## Co(0001) (clean surface), bis(cyclopentadienyl)cobalt adsorbed on a full inhibitor layer of acetic acid (bound by AcOH → C2H3O2* + ½ H2; 6.8 per nm²), 1.47 nm² cell
transition-state theory on optB88-vdW//r2SCAN+rVV10 results
remark: not checked against measurements; its electronic state is in doubt; with estimated vibrations
log10[k_des,mol (s⁻¹)] at 150 °C: 12.7